Relaxed structures from a DFT study of a Si dangling bond (backed by two Si and one Ge, a model of the Pb1 centre) near the interface of SiO2 on Si0.75Ge0.25(001) strained to Si

They can include metastable forms and reference structures, such as a clean host or a free molecule. Learned potentials proposed many of the starting structures, and made any amorphous part.

A reaction's end (Ge20H8NO69Si113, net moment 1 μB), relaxed in r2SCAN:
211
Lattice="10.8886 0 0 0 10.8886 0 0.5327 0.1803 30.2467" pbc="T T T"
O 2.839 8.217 0.135
O 8.336 2.724 0.23
Si 4.429 4.085 0.612
Si 1.691 7.112 0.577
Si 3.971 9.33 0.603
Si 1.299 1.284 0.68
Si 7.28 1.558 0.737
Si 9.168 9.091 0.74
Si 9.443 3.792 0.839
Si 7.461 7.389 0.75
Si 2.839 5.418 1.812
Si 2.854 0.063 1.937
Si 5.594 8.221 1.932
Si 5.698 2.753 2.034
Si 8.319 5.538 1.959
Si 0.119 8.203 1.953
Si 8.319 10.857 2.074
Si 0.059 2.616 2.154
Si 4.204 6.797 3.235
Si 4.217 1.424 3.312
Si 1.502 4.099 3.287
Si 1.478 9.585 3.31
Si 6.988 4.169 3.374
Si 9.7 6.828 3.36
Si 6.857 9.584 3.385
Si 9.617 1.303 3.502
Si 2.868 8.204 4.625
Si 2.872 2.795 4.682
Ge 0.139 5.439 4.739
Ge 5.526 5.474 4.72
Si 8.297 8.224 4.684
Ge 5.509 0.052 4.771
Si 8.307 2.789 4.757
Ge 0.129 10.85 4.816
Ge 1.503 1.446 6.121
Si 4.169 4.124 6.132
Ge 1.52 6.884 6.103
Ge 6.927 6.889 6.108
Si 4.139 9.542 6.115
Ge 6.914 1.459 6.154
Si 9.643 4.108 6.159
Si 9.597 9.525 6.165
Si 8.277 0.052 7.52
Si 5.524 2.81 7.525
Si 10.997 2.778 7.531
Si 2.849 5.502 7.514
Si 8.277 5.493 7.49
Si 5.529 8.242 7.498
Si 10.986 8.208 7.506
Si 2.825 10.927 7.499
Si 4.149 1.442 8.845
Si 9.609 1.437 8.89
Si 1.481 4.138 8.867
Si 6.909 4.16 8.866
Si 4.18 6.894 8.88
Si 9.615 6.863 8.852
Si 1.448 9.585 8.859
Si 6.889 9.597 8.864
Ge 5.489 0.083 10.234
Si 2.843 2.809 10.245
Si 8.263 2.832 10.246
Ge 10.957 5.475 10.236
Si 8.27 8.244 10.201
Si 2.824 8.273 10.236
Ge 5.531 5.508 10.276
Ge 10.965 10.936 10.273
Ge 6.835 1.519 11.637
Ge 1.459 6.885 11.616
Si 9.552 9.578 11.636
Ge 1.478 1.468 11.665
Si 4.154 4.147 11.68
Si 9.601 4.149 11.675
Ge 6.942 6.912 11.664
Si 4.123 9.644 11.655
Si 8.169 0.084 12.944
Si 10.963 2.812 13.038
Si 2.801 5.511 13.029
Si 10.915 8.203 12.972
Si 5.519 8.312 12.963
Si 2.814 0.112 13.101
Si 5.492 2.859 13.124
Si 8.291 5.52 13.075
Si 9.523 1.423 14.276
Si 4.189 6.945 14.283
Si 1.367 9.556 14.295
Si 1.431 4.165 14.419
Si 6.83 9.668 14.352
Si 4.122 1.521 14.53
Si 6.923 4.21 14.468
Si 9.622 6.905 14.452
Si 2.789 8.263 15.611
Si 10.829 10.876 15.575
Ge 5.659 5.777 15.748
Si 8.287 8.402 15.664
Si 8.306 2.802 15.784
Ge 5.525 0.128 15.862
Si 2.932 3.081 15.894
Ge 10.996 5.543 15.893
O 0.95 1.088 16.259
Si 3.957 9.657 17.048
Si 4.103 4.682 17.06
Si 1.798 6.749 17.073
Si 9.37 9.887 17.096
Si 7.2 1.263 17.16
Si 9.969 3.793 17.166
Ge 6.918 7.259 17.16
O 2.246 2.759 17.418
Si 0.75 2.134 17.474
O 8.309 0.144 17.638
O 2.961 5.733 17.617
H 3.018 10.553 17.786
O 4.755 3.92 18.338
O 1.178 7.536 18.349
O 9.961 9.147 18.431
O 6.674 2.078 18.471
Si 5.418 8.573 18.48
O 0.366 1.268 18.791
N 9.552 4.191 18.958
Si 6.088 3.461 19.12
O 7.157 4.646 19.1
O 9.789 6.599 19.246
Si 10.712 7.897 19.16
O 6.013 9.862 19.333
H 9.146 3.34 19.355
H 10.451 4.309 19.43
H 7.527 6.892 19.381
Si 8.4 5.693 19.61
O 4.878 7.512 19.605
Si 11.012 1.353 20.384
O 5.676 3.095 20.632
O 11.217 8.376 20.625
O 9.419 1.312 20.728
O 0.699 2.789 20.828
Si 5.79 10.35 20.868
O 4.696 0.643 21.034
O 0.822 10.973 21.108
Si 4.92 7.535 21.227
O 8.419 5.553 21.264
O 7.16 10.974 21.413
O 3.211 2.733 21.496
O 1.842 5.025 21.542
Si 4.715 2.185 21.551
O 3.41 7.225 21.714
O 5.337 9.035 21.707
Si 11.056 9.588 21.667
Si 8.67 0.359 21.823
Si 1.796 3.417 21.838
O 5.957 6.444 21.805
O 9.47 9.845 21.893
Si 7.312 5.793 22.422
Si 2.581 6.1 22.503
O 5.309 2.294 23.056
O 7.007 4.35 23.082
O 0.857 9.226 23.072
O 8.715 1.078 23.259
O 1.262 3.068 23.317
O 3.649 5.218 23.345
O 1.558 6.76 23.557
O 7.806 6.808 23.599
Si 6.19 3.294 23.978
H 1.711 3.415 24.096
Si 0.771 8.033 24.16
O 10.141 7.601 24.427
Si 8.156 1.135 24.768
O 7.17 2.403 24.901
Si 3.953 5.048 24.912
Si 8.699 7.099 24.914
O 5.245 4.105 25.007
O 7.358 10.646 25.107
O 2.655 4.282 25.523
O 1.411 8.536 25.541
O 4.177 6.492 25.582
O 9.425 1.366 25.743
O 8.821 5.697 25.732
O 8.077 8.243 25.899
O 5.554 8.748 25.942
Si 7.011 9.447 26.145
H 2.875 10.537 26.067
O 0.817 2.657 26.416
Si 4.644 7.606 26.661
Si 2.212 9.375 26.667
Si 10.22 2.179 26.885
Si 2.084 3.554 26.852
Si 9.055 5.125 27.225
O 9.404 3.537 27.25
O 3.341 8.353 27.271
O 3.242 2.619 27.467
O 7.014 10.136 27.626
O 5.427 4.13 27.667
O 5.495 6.811 27.795
O 1.175 9.903 27.799
O 5.451 1.42 27.945
O 1.724 4.71 27.911
O 10.288 5.983 27.863
O 10.417 1.134 28.11
O 7.713 5.361 28.089
Si 4.661 2.804 28.214
Si 6.128 5.426 28.357
Si 6.23 0.199 28.685
Si 0.646 5.523 28.794
Si 11.086 10.713 28.804
O 9.961 9.704 29.399
O 1.423 6.76 29.482
O 5.163 10.176 29.5
H 7.707 7.354 29.559
O 7.286 0.911 29.674
O 4.44 3.109 29.796
H 2.32 2.398 29.903
O 10.927 4.505 29.877
O 5.842 5.336 29.956
O 1.002 0.299 30.12

A reaction's end (Ge20H8NO69Si113, net moment 1 μB), relaxed in r2SCAN:
211
Lattice="10.8886 0 0 0 10.8886 0 0.5327 0.1803 30.2467" pbc="T T T"
O 2.847 8.182 0.216
O 8.354 2.697 0.312
Si 4.441 4.093 0.7
Si 1.692 7.085 0.66
Si 3.968 9.303 0.694
Si 1.318 1.258 0.766
Si 7.281 1.551 0.828
Si 7.487 7.361 0.819
Si 9.18 9.085 0.807
Si 9.471 3.763 0.904
Si 2.848 5.397 1.904
Si 2.86 0.025 2.034
Si 8.351 5.509 2.032
Si 0.13 8.185 2.03
Si 5.614 8.186 2.001
Si 5.714 2.75 2.121
Si 0.077 2.584 2.235
Si 8.325 10.832 2.153
Si 4.236 6.759 3.318
Si 4.246 1.387 3.39
Si 1.532 4.051 3.373
Si 9.732 6.79 3.438
Si 1.501 9.539 3.405
Si 7.029 4.136 3.46
Si 6.884 9.535 3.466
Si 9.643 1.26 3.58
Si 2.902 8.156 4.712
Si 2.905 2.745 4.77
Si 8.341 2.74 4.839
Ge 0.172 5.392 4.817
Ge 5.563 5.432 4.804
Si 8.328 8.172 4.769
Ge 5.541 10.893 4.849
Ge 0.154 10.805 4.902
Ge 1.547 1.383 6.21
Ge 6.96 1.395 6.235
Si 9.692 4.044 6.237
Si 4.219 4.065 6.216
Ge 1.566 6.819 6.186
Ge 6.974 6.826 6.203
Si 4.184 9.484 6.199
Si 9.639 9.463 6.25
Si 0.154 2.713 7.617
Si 5.576 2.742 7.607
Si 2.898 5.433 7.6
Si 8.331 5.415 7.577
Si 0.145 8.138 7.588
Si 5.573 8.179 7.587
Si 2.873 10.859 7.588
Si 8.322 10.872 7.605
Si 4.211 1.367 8.928
Si 9.679 6.776 8.937
Si 1.505 9.502 8.944
Si 9.664 1.358 8.976
Si 1.54 4.059 8.953
Si 6.976 4.07 8.956
Si 4.233 6.817 8.969
Si 6.944 9.521 8.952
Si 2.906 2.725 10.327
Ge 11.03 5.393 10.331
Si 8.325 8.148 10.275
Si 2.878 8.189 10.332
Ge 5.55 10.896 10.325
Si 8.324 2.733 10.351
Ge 5.598 5.422 10.35
Ge 11.023 10.849 10.353
Ge 1.558 1.361 11.742
Ge 1.538 6.787 11.731
Si 9.623 9.463 11.701
Si 4.19 9.558 11.741
Ge 6.908 1.405 11.758
Si 4.237 4.053 11.752
Si 9.683 4.05 11.761
Ge 7.004 6.818 11.75
Si 5.58 8.22 13.048
Si 8.243 10.812 13.035
Si 11.062 2.707 13.113
Si 2.927 5.42 13.125
Si 8.362 5.418 13.15
Si 10.973 8.109 13.068
Si 5.546 2.762 13.222
Si 2.886 10.898 13.199
Si 9.627 1.271 14.304
Si 4.287 6.871 14.419
Si 1.453 9.433 14.392
Si 1.575 4.043 14.479
Si 6.994 4.115 14.542
Si 9.68 6.797 14.54
Si 6.902 9.516 14.474
Si 4.197 1.407 14.643
Si 8.385 2.641 15.749
Si 10.922 10.755 15.657
Si 2.844 8.149 15.764
Si 8.303 8.211 15.836
Ge 11.112 5.423 15.881
Ge 5.784 5.713 15.874
Si 3.031 2.969 16.036
Ge 5.601 10.889 15.965
O 1.047 0.94 16.371
Si 10.039 3.66 17.018
Si 9.443 9.737 17.149
Si 7.321 1.136 17.198
Si 4.246 4.591 17.158
Si 1.855 6.57 17.187
Si 4.008 9.572 17.182
Si 0.771 2.054 17.523
O 2.279 2.672 17.526
Ge 6.976 7.143 17.501
O 3.068 5.603 17.719
O 8.399 10.889 17.703
H 3.071 10.502 17.875
O 5.082 3.998 18.426
O 6.813 1.976 18.499
O 1.149 7.22 18.504
O 10.008 8.939 18.474
Si 5.41 8.515 18.692
O 11.194 1.218 18.828
Si 6.374 3.38 19.17
O 7.649 4.406 19.191
O 9.645 6.368 19.226
Si 10.658 7.65 19.217
Si 8.04 5.999 19.352
O 6.01 9.82 19.514
O 4.876 7.474 19.842
Si 10.951 1.244 20.418
O 5.895 3.062 20.667
O 11.042 8.108 20.729
O 9.371 1.21 20.814
O 7.658 6.406 20.871
O 0.706 2.618 20.951
Si 5.705 10.369 21.017
O 0.73 10.77 21.011
O 4.682 0.733 21.064
O 3.304 2.926 21.289
Si 4.761 2.288 21.519
Si 4.749 7.582 21.47
O 1.673 4.975 21.646
O 7.082 10.928 21.63
Si 10.961 9.436 21.661
Si 1.843 3.351 21.832
O 3.189 7.243 21.804
Si 8.632 0.264 21.917
H 9.363 4.54 21.851
O 5.077 9.136 21.858
O 9.385 9.719 21.919
H 9.973 6.015 22.176
O 5.685 6.579 22.285
N 9.282 5.335 22.479
Si 7.268 6.029 22.453
Si 2.423 6.068 22.588
O 6.971 4.476 22.931
O 5.224 2.455 23.063
O 0.818 9.164 23.059
O 1.532 2.871 23.342
O 8.787 0.96 23.359
H 9.57 4.998 23.394
O 3.508 5.204 23.416
O 1.371 6.685 23.651
O 7.675 7.008 23.726
Si 6.202 3.448 23.899
H 2.01 3.253 24.087
Si 0.704 8.046 24.218
O 10.056 7.709 24.509
Si 8.118 1.183 24.808
O 7.216 2.521 24.76
O 5.342 4.287 24.986
Si 3.952 5.089 24.954
Si 8.611 7.228 25.015
O 7.234 10.762 25.211
O 2.753 4.204 25.609
O 4.085 6.547 25.624
O 1.397 8.574 25.559
O 9.345 1.422 25.834
O 8.79 5.8 25.798
O 8.043 8.364 26.029
O 5.5 8.792 26.017
H 2.84 10.581 26.11
Si 6.935 9.533 26.233
O 0.78 2.679 26.456
Si 4.58 7.642 26.712
Si 2.171 9.418 26.703
Si 2.056 3.559 26.914
Si 10.182 2.224 26.951
O 9.386 3.603 27.288
Si 9.004 5.184 27.285
O 3.285 8.398 27.332
O 3.143 2.611 27.638
O 5.316 4.147 27.722
O 6.958 10.179 27.724
O 5.417 6.825 27.843
O 1.111 9.943 27.814
O 1.653 4.774 27.889
O 5.397 1.44 28.031
O 10.211 6.028 27.993
O 7.629 5.366 28.104
O 10.384 1.183 28.182
Si 4.595 2.813 28.314
Si 6.049 5.438 28.398
Si 6.18 0.231 28.786
Si 0.607 5.53 28.856
Si 11.061 10.751 28.856
O 9.954 9.733 29.474
O 1.409 6.737 29.571
H 7.739 7.308 29.63
O 5.128 10.194 29.6
O 7.246 0.937 29.766
O 4.448 3.107 29.903
O 10.943 4.458 29.921
H 2.369 2.397 30.034
O 5.81 5.347 30.006
O 1.021 0.313 30.152

A reaction's end (Ge20H8NO69Si113, net moment 1 μB), relaxed in r2SCAN:
211
Lattice="10.8886 0 0 0 10.8886 0 0.5327 0.1803 30.2467" pbc="T T T"
O 2.829 8.193 0.2
O 8.344 2.705 0.293
Si 1.67 7.098 0.638
Si 4.413 4.1 0.695
Si 3.954 9.312 0.677
Si 1.303 1.274 0.76
Si 7.271 1.558 0.81
Si 7.467 7.376 0.808
Si 9.162 9.096 0.799
Si 9.457 3.777 0.881
Si 2.823 5.41 1.892
Si 2.851 0.041 2.017
Si 8.337 5.523 2.013
Si 0.115 8.2 2.015
Si 5.597 8.201 1.992
Si 5.703 2.764 2.104
Si 8.313 10.848 2.143
Si 0.064 2.607 2.222
Si 4.216 6.774 3.305
Si 4.233 1.405 3.375
Si 1.512 4.073 3.365
Si 7.015 4.153 3.443
Si 9.715 6.807 3.422
Si 1.488 9.557 3.387
Si 6.867 9.554 3.454
Si 9.63 1.281 3.567
Si 2.887 8.177 4.698
Si 2.891 2.766 4.755
Si 8.327 2.763 4.826
Ge 0.154 5.417 4.806
Ge 5.549 5.45 4.789
Si 8.313 8.192 4.755
Ge 5.527 10.916 4.836
Ge 0.145 10.826 4.887
Ge 1.536 1.406 6.198
Ge 6.945 1.42 6.221
Si 4.203 4.086 6.202
Si 9.673 4.072 6.223
Ge 1.549 6.844 6.173
Ge 6.959 6.848 6.189
Si 4.169 9.509 6.184
Si 9.625 9.486 6.234
Si 0.135 2.739 7.597
Si 5.562 2.768 7.596
Si 8.318 5.444 7.569
Si 2.882 5.458 7.583
Si 5.56 8.206 7.57
Si 11.02 8.165 7.576
Si 2.867 10.889 7.578
Si 8.308 10.898 7.589
Si 4.209 1.393 8.928
Si 1.521 4.081 8.931
Si 6.96 4.098 8.945
Si 4.218 6.846 8.949
Si 9.665 6.809 8.931
Si 1.492 9.536 8.926
Si 6.932 9.549 8.937
Si 9.645 1.391 8.959
Si 2.887 2.755 10.308
Si 8.3 2.759 10.344
Ge 11.014 5.414 10.314
Ge 5.585 5.457 10.332
Si 2.868 8.226 10.309
Si 8.312 8.19 10.269
Ge 5.557 10.924 10.329
Ge 11.011 10.889 10.329
Ge 1.546 1.388 11.726
Si 4.216 4.09 11.724
Si 9.655 4.08 11.747
Ge 1.523 6.824 11.694
Ge 6.987 6.855 11.736
Si 9.607 9.525 11.686
Si 4.182 9.585 11.729
Ge 6.91 1.429 11.786
Si 10.952 8.149 13.015
Si 5.578 8.262 13.047
Si 11.042 2.737 13.087
Si 8.332 5.448 13.136
Si 2.928 5.484 13.09
Si 8.287 10.874 13.09
Si 5.494 2.787 13.203
Si 2.869 10.917 13.182
Si 9.703 1.313 14.391
Si 1.564 4.1 14.396
Si 4.289 6.912 14.425
Si 1.444 9.43 14.354
Si 6.943 4.132 14.506
Si 9.656 6.861 14.489
Si 6.9 9.555 14.482
Si 4.141 1.44 14.644
Si 8.364 2.717 15.74
Si 11.021 10.737 15.724
Ge 11.135 5.513 15.783
Si 2.85 8.2 15.759
Ge 5.752 5.703 15.875
Si 8.276 8.219 15.855
Si 2.901 2.998 15.997
Ge 5.592 10.947 15.951
O 1.311 0.626 16.563
H 10.293 1.856 16.784
Si 9.597 4.248 16.994
Si 4.186 4.575 17.135
Si 7.323 1.178 17.19
Si 1.85 6.616 17.162
Si 4.019 9.621 17.176
Si 9.437 9.745 17.151
O 1.94 2.82 17.361
Ge 6.967 7.109 17.537
Si 0.66 1.823 17.569
O 3.035 5.617 17.706
O 8.392 10.916 17.678
H 3.139 10.517 17.97
N 10.48 3.502 18.386
O 5.048 3.982 18.396
O 6.823 1.991 18.521
O 1.107 7.215 18.484
O 9.963 8.941 18.498
Si 5.385 8.508 18.66
O 0.468 0.988 18.948
H 11.084 4.165 18.868
H 9.809 3.178 19.082
Si 6.334 3.389 19.169
O 7.619 4.406 19.244
Si 10.646 7.669 19.24
O 9.634 6.381 19.292
Si 8.041 5.991 19.435
O 6.009 9.776 19.526
O 4.752 7.492 19.801
Si 11.01 1.111 20.505
O 5.845 3.11 20.667
O 11.079 8.11 20.735
O 9.398 1.056 20.793
O 0.684 2.527 21.021
O 7.759 6.302 21.021
Si 5.692 10.341 21.016
O 4.731 0.747 21.06
O 0.787 10.709 21.221
O 3.278 2.875 21.326
Si 4.564 7.622 21.41
Si 4.758 2.294 21.534
O 1.629 4.89 21.694
O 7.092 10.792 21.664
O 3.044 7.209 21.785
O 4.937 9.15 21.827
Si 10.986 9.35 21.769
Si 8.644 0.168 21.936
Si 1.816 3.272 21.896
O 9.406 9.631 22.023
O 5.525 6.621 22.228
Si 7.023 6.078 22.455
Si 2.37 5.997 22.618
O 7.02 4.518 22.915
O 5.266 2.478 23.062
O 0.837 9.022 23.154
O 8.78 0.944 23.338
O 1.564 2.78 23.408
O 3.535 5.18 23.392
O 7.681 6.939 23.662
O 1.388 6.561 23.764
Si 6.251 3.467 23.893
H 2.021 3.201 24.144
Si 0.682 7.908 24.306
O 10.03 7.582 24.54
O 7.263 2.543 24.745
Si 8.137 1.182 24.792
Si 3.969 5.086 24.939
O 5.386 4.325 24.96
Si 8.565 7.156 25
O 7.227 10.779 25.2
O 2.789 4.189 25.607
O 4.09 6.551 25.596
O 1.323 8.435 25.674
O 9.369 1.401 25.814
O 8.651 5.754 25.823
O 7.997 8.345 25.954
O 5.477 8.807 25.99
H 2.773 10.484 26.034
Si 6.92 9.535 26.203
O 0.785 2.693 26.448
Si 4.588 7.638 26.695
Si 2.145 9.352 26.724
Si 10.192 2.214 26.934
Si 2.065 3.562 26.91
O 9.37 3.573 27.282
Si 8.973 5.149 27.291
O 3.3 8.373 27.347
O 3.14 2.604 27.636
O 5.313 4.142 27.714
O 6.954 10.167 27.701
O 5.46 6.816 27.796
O 1.666 4.784 27.878
O 10.206 6.008 27.936
O 1.139 9.932 27.854
O 5.399 1.437 28.019
O 10.401 1.172 28.163
O 7.637 5.317 28.178
Si 4.594 2.807 28.31
Si 6.048 5.429 28.399
Si 6.181 0.223 28.769
Si 0.597 5.537 28.825
Si 11.061 10.748 28.863
O 1.383 6.752 29.548
O 9.939 9.736 29.463
H 7.714 7.331 29.619
O 5.126 10.189 29.582
O 7.247 0.93 29.749
O 4.441 3.102 29.897
O 10.924 4.47 29.892
H 2.343 2.4 30.009
O 5.756 5.37 29.998
O 0.99 0.321 30.174

A reaction's end (Ge20H8NO69Si113, net moment 1 μB), relaxed in r2SCAN:
211
Lattice="10.8886 0 0 0 10.8886 0 0.5327 0.1803 30.2467" pbc="T T T"
O 2.834 8.212 0.146
O 8.348 2.723 0.245
Si 4.424 4.134 0.65
Si 1.677 7.119 0.603
Si 3.955 9.331 0.638
Si 1.307 1.297 0.721
Si 7.272 1.583 0.771
Si 9.46 3.792 0.845
Si 7.475 7.393 0.772
Si 9.164 9.118 0.759
Si 2.831 5.431 1.853
Si 5.599 8.217 1.95
Si 2.848 0.051 1.978
Si 8.343 5.536 1.976
Si 0.116 8.217 1.975
Si 5.705 2.786 2.061
Si 8.31 10.864 2.103
Si 0.065 2.62 2.183
Si 4.236 1.418 3.329
Si 1.522 4.082 3.322
Si 4.222 6.792 3.267
Si 7.022 4.165 3.408
Si 9.721 6.819 3.383
Si 1.492 9.566 3.351
Si 6.872 9.564 3.414
Si 9.631 1.294 3.529
Si 2.896 2.772 4.71
Ge 5.551 5.459 4.749
Si 2.888 8.184 4.659
Si 8.317 8.199 4.709
Ge 5.524 0.031 4.794
Si 8.329 2.769 4.788
Ge 0.156 5.417 4.765
Ge 0.143 10.832 4.846
Ge 1.553 6.843 6.136
Si 4.17 9.509 6.148
Ge 1.544 1.406 6.155
Ge 6.947 1.421 6.184
Si 4.207 4.088 6.16
Si 9.68 4.068 6.19
Ge 6.966 6.855 6.152
Si 9.626 9.486 6.193
Si 2.883 5.447 7.543
Si 8.319 5.438 7.527
Si 5.555 8.202 7.532
Si 11.013 8.16 7.533
Si 2.862 10.878 7.539
Si 8.307 10.889 7.548
Si 0.141 2.727 7.559
Si 5.558 2.766 7.555
Si 4.201 1.388 8.88
Si 9.65 1.375 8.915
Si 1.53 4.066 8.894
Si 6.966 4.088 8.901
Si 4.214 6.837 8.908
Si 9.659 6.806 8.889
Si 1.493 9.515 8.886
Si 6.93 9.54 8.899
Si 8.3 8.171 10.226
Si 2.892 2.74 10.274
Si 8.314 2.748 10.282
Ge 5.577 5.438 10.286
Ge 11.009 5.396 10.258
Si 2.859 8.201 10.266
Ge 10.994 10.849 10.292
Ge 5.539 10.914 10.275
Ge 1.535 1.365 11.674
Ge 6.918 1.421 11.71
Si 4.232 4.064 11.697
Si 9.659 4.066 11.699
Ge 1.524 6.781 11.659
Ge 6.974 6.839 11.701
Si 9.596 9.472 11.663
Si 4.166 9.57 11.676
Si 11.039 2.722 13.032
Si 10.924 8.069 12.983
Si 5.548 8.246 12.998
Si 8.244 10.831 13.011
Si 2.922 5.426 13.059
Si 8.329 5.423 13.086
Si 2.855 10.887 13.124
Si 5.545 2.777 13.156
Si 9.631 1.312 14.279
Si 1.407 9.391 14.272
Si 1.576 4.035 14.386
Si 4.247 6.902 14.37
Si 6.876 9.534 14.433
Si 4.191 1.411 14.534
Si 6.974 4.142 14.506
Si 9.626 6.791 14.492
Si 10.886 10.693 15.545
Si 8.356 2.659 15.732
Si 2.779 8.166 15.708
Ge 11.099 5.395 15.786
Ge 5.74 5.741 15.825
Si 8.259 8.217 15.801
Si 3.056 2.962 15.907
Ge 5.558 10.916 15.914
O 1.17 0.683 16.315
Si 10.213 3.498 16.886
Si 4.189 4.604 17.068
Si 1.797 6.562 17.115
Si 3.913 9.633 17.11
Si 9.398 9.761 17.077
Si 7.28 1.157 17.164
Si 0.91 1.852 17.377
O 2.377 2.535 17.42
Ge 6.856 7.224 17.462
O 2.996 5.582 17.665
O 8.364 10.913 17.664
H 3.007 10.548 17.854
O 4.991 3.971 18.347
O 1.037 7.142 18.447
O 10.01 9.015 18.422
O 6.845 2.042 18.482
Si 5.291 8.584 18.613
N 10.118 3.898 18.745
O 0.365 1.206 18.767
H 10.021 4.912 18.901
Si 6.302 3.436 19.099
O 7.53 4.531 19.12
H 9.323 3.461 19.211
O 9.491 6.488 19.183
Si 10.602 7.709 19.162
H 10.956 3.615 19.256
Si 7.871 6.133 19.372
O 5.932 9.86 19.453
O 4.74 7.549 19.782
Si 10.997 1.185 20.359
O 5.87 3.167 20.618
O 9.403 1.179 20.721
O 11.022 8.122 20.667
O 0.742 2.58 20.879
Si 5.661 10.424 20.95
O 4.694 0.824 21.011
O 7.683 6.376 20.977
O 0.766 10.734 20.976
O 3.299 2.992 21.264
Si 4.544 7.699 21.388
Si 4.762 2.371 21.48
O 7.081 10.895 21.541
O 1.592 4.96 21.629
Si 10.962 9.416 21.637
O 3.018 7.286 21.739
Si 8.626 0.271 21.847
Si 1.825 3.347 21.817
O 4.932 9.23 21.784
O 9.394 9.737 21.896
O 5.487 6.703 22.235
Si 6.987 6.15 22.436
Si 2.327 6.074 22.561
O 6.997 4.586 22.876
O 5.259 2.538 23.01
O 0.825 9.136 23.024
O 8.74 1.015 23.264
O 1.532 2.812 23.304
O 3.472 5.243 23.345
O 7.687 7.005 23.615
O 1.323 6.664 23.672
Si 6.231 3.529 23.854
H 1.95 3.222 24.071
Si 0.667 8.042 24.205
O 10.01 7.756 24.465
Si 8.112 1.234 24.736
O 7.24 2.599 24.7
O 5.349 4.389 24.899
Si 3.923 5.138 24.89
Si 8.579 7.241 24.951
O 7.208 10.824 25.136
O 2.754 4.221 25.545
O 4.048 6.603 25.543
O 1.355 8.582 25.539
O 9.355 1.45 25.742
O 8.724 5.833 25.748
O 7.974 8.397 25.916
O 5.455 8.85 25.938
H 2.807 10.591 26.04
Si 6.895 9.586 26.155
O 0.773 2.715 26.391
Si 4.558 7.685 26.646
Si 2.144 9.443 26.666
Si 10.172 2.254 26.879
Si 2.046 3.592 26.861
O 9.363 3.626 27.205
Si 8.98 5.207 27.228
O 3.267 8.427 27.284
O 3.13 2.642 27.581
O 6.936 10.221 27.646
O 5.296 4.179 27.651
O 5.419 6.854 27.744
O 1.643 4.817 27.818
O 1.098 9.981 27.773
O 10.198 6.05 27.912
O 5.383 1.474 27.973
O 10.362 1.21 28.105
O 7.614 5.379 28.061
Si 4.582 2.846 28.263
Si 6.031 5.469 28.336
Si 6.167 0.263 28.731
Si 0.591 5.563 28.794
Si 11.038 10.791 28.81
O 9.933 9.772 29.42
O 1.391 6.769 29.51
O 5.12 10.217 29.537
H 7.725 7.341 29.581
O 7.239 0.967 29.703
O 4.438 3.145 29.846
O 10.922 4.483 29.845
O 5.771 5.395 29.937
H 2.363 2.433 29.987
O 0.994 0.369 30.097
